bare Ni(111), C atom (in CO; bonded to O, and to 3 Ni of the surface) of the adsorbed product of the step CoCp(CO)2 → Co(C5H5)(CO)* + CO*, coverage 1.20 per nm² / PBEsol ΔSCF on r2SCAN+rVV10 geometries (remark: its lab check passed, but had no case like this; the product may have lower forms) / E_B(C 1s) (E_F = 0, calibrated to one experimental line): 285.44 eV
hydroxylated monoclinic ZrO2(-111), with 4.5 bridging OH per nm², C atom (bonded to H, 2 C and Ru; one of 7 alike) of intact adsorbed Ru(EtCp)2, coverage 0.75 per nm² / r2SCAN ΔSCF on r2SCAN+rVV10 geometries (remark: its lab check passed, but had no case like this) / E_B(C 1s) (adsorbate-free surface E_vac = 0, calibrated to one experimental line): 289.35 eV
OCH3-terminated α-cristobalite SiO2(101) (4.9 OCH3/nm²), C atom (in C2H6Ga; bonded to 3 H and Ga; one of 2 alike) of reacted GaMe3 (split into C2H6Ga (on O) and C2H6 (with CH3 from the slab, with no bond to the surface)), surface coverage 0.61 nm⁻² / r2SCAN ΔSCF on r2SCAN+rVV10 geometries (remark: its lab check passed, but had no case like this; other products may be lower) / E_B(C 1s) (adsorbate-free surface E_vac = 0, calibrated to one experimental line): 288.26 eV
bare Co(0001) surface, C atom (bonded to O and W; one of 3 alike) of intact adsorbed W(CO)6, surface coverage 1.19 nm⁻² / r2SCAN ΔSCF on r2SCAN+rVV10 geometries (remark: its lab check passed, but had no case like this; at best metastable, as a reacted form is lower) / E_B(C 1s) (E_F = 0, calibrated to one experimental line): 285.73 eV
bare W(110) surface, C atom (in CH3N; bonded to 3 H and N) of the adsorbed product of the step NMe2* → NMe* + CH3* (earlier: NMe2 is adsorbed alone), surface coverage 0.88 nm⁻² / PBEsol ΔSCF on r2SCAN+rVV10 geometries (remark: its lab check passed, but had no case like this; the product may have lower forms) / E_B(C 1s) (E_F = 0, calibrated to one experimental line): 285.19 eV
amorphous Al2O3 with 7.2 F per nm², C atom (bonded to O and 2 C; one of 2 alike) of intact adsorbed hexafluoroacetylacetone (enol), coverage 0.90 per nm² / PBEsol ΔSCF on r2SCAN+rVV10 geometries (remark: its lab check passed, but had no case like this; one small patch, and a learned potential made the glass; the surface is metastable, as it has a lower form; less sure, as electrons probably drifted into a level that the hole pulls down) / E_B(C 1s) (adsorbate-free surface E_vac = 0, calibrated to one experimental line): 294.26 eV
hydroxylated m-HfO2(-111) termination (per nm²: 2.3 terminal OH, 2.3 μ-OH, 2.3 H2O), C atom (bonded to 3 H and C) of intact adsorbed EtSH, surface coverage 0.76 nm⁻² / PBEsol ΔSCF on r2SCAN+rVV10 geometries (remark: its lab check passed, but had no case like this) / E_B(C 1s) (adsorbate-free surface E_vac = 0, calibrated to one experimental line): 290.06 eV
bare Ti(0001) surface, C atom (bonded to 6 Ti of the surface) of reacted Mo(CO)6 (split into C4MoO4 (on Ti), C (on Ti), O (on Ti) and CO (on Ti)), surface coverage 0.84 nm⁻² / PBEsol ΔSCF on r2SCAN+rVV10 geometries (remark: its lab check passed, but had no case like this; other products may be lower) / E_B(C 1s) (E_F = 0, calibrated to one experimental line): 282.24 eV
bare β-Si3N4(0001), C atom (bonded to 2 H and 2 C; C-C 1.49 to 1.53 Å) of intact adsorbed Ru(EtCp)2, coverage 0.67 per nm² / HSE06 ΔSCF on r2SCAN+rVV10 geometries (remark: its lab check passed, but had no case like this; the surface is metastable, as it has a lower form; partly dissociated, with a bond stretched by over 18%) / E_B(C 1s) (adsorbate-free surface E_vac = 0, calibrated to one experimental line): 290.83 eV
bare Ta(110) surface, C atom (in C4H12NSi; bonded to 3 H and Si, and to Ta of the surface) of reacted SiMe2(NMe2)2 (split into C4H12NSi (on Ta), C2H5N (on Ta) and H (on Ta)), surface coverage 0.81 nm⁻² / PBEsol ΔSCF on r2SCAN+rVV10 geometries (remark: its lab check passed, but had no case like this; other products may be lower) / E_B(C 1s) (E_F = 0, calibrated to one experimental line): 284.09 eV
clean anatase TiO2(101), C atom (bonded to 2 H, C and Al; one of 2 alike) of intact adsorbed AlEt3, surface coverage 0.86 nm⁻² / HSE06 ΔSCF on r2SCAN+rVV10 geometries (remark: its lab check passed, but had no case like this; at best metastable, as a reacted form is lower) / E_B(C 1s) (adsorbate-free surface E_vac = 0, calibrated to one experimental line): 288.17 eV
bare Rh(111), C atom (in C8H13Pt; bonded to 3 H and Pt; C-Pt 2.02 Å) of the adsorbed product of the step Pt(MeCp)Me3 → Pt(MeCp)Me2* + Me*, coverage 1.01 per nm² / r2SCAN ΔSCF on r2SCAN+rVV10 geometries (remark: its lab check passed, but had no case like this; the product may have lower forms) / E_B(C 1s) (E_F = 0, calibrated to one experimental line): 283.33 eV